First-principles data

| crystal | space group | functional | result |
|---|---|---|---|
| tetragonal Cm2Sb | I4/mmm | r²SCAN+rVV10 | Cm 6d PDOS per atom integrated over occupied states 2.3; centre of gravity of the filled curium 6d states with respect to the Fermi energy -2.23 eV; Cm 5f PDOS per atom integrated over occupied states 7.1; centre of gravity of the filled curium 5f states with respect to the Fermi energy -4.14 eV; Sb 5s PDOS per atom integrated over occupied states 1.4; occupied Sb 5s band center relative to the Fermi level -9.92 eV |
| orthorhombic MnPd8Al2 | Immm | r²SCAN | dNN(Pd–Al) 2.55 Å; dNN(Mn–Pd) 2.66 Å |
| Pa3NpN7 | Cmcm | r²SCAN | average volume per atom 14.1 Å3/atom |
| hexagonal CaInGa | P-6m2 | r²SCAN | principal component of the electric field gradient at the indium site 6.07 ×10²¹ V/m²; quadrupole asymmetry parameter for indium 0.00; magnitude of the In quadrupole coupling constant 113 MHz; highest In NQR frequency 18.9 MHz; principal component of the electric field gradient at the gallium site 2.76 ×10²¹ V/m²; quadrupole asymmetry parameter for gallium 0.00 |
| La3Ni9Si2 | Immm | r²SCAN | principal component of the electric field gradient at the silicon site 4.31 ×10²¹ V/m²; quadrupole asymmetry parameter for silicon 0.00 |
| orthorhombic SrCaRh2In4 | Amm2 | r²SCAN | average Bader charge of Sr 1.32 e; average Bader charge of Ca 1.38 e; average Bader charge of Rh -1.22 e; average Bader charge of In -0.07 e |
| tetragonal BaAg2SnAs | I4mm | r²SCAN+rVV10 | spectral reflectance R(λ) at 450 nm 43 %; spectral reflectance R(λ) at 550 nm 42 %; spectral reflectance R(λ) at 633 nm 41 %; spectral reflectance R(λ) at 650 nm 41 % |
| Rb3BiPu3Se8 | C2/m | r²SCAN+rVV10 | formation energy from the elements -1.54 eV/atom |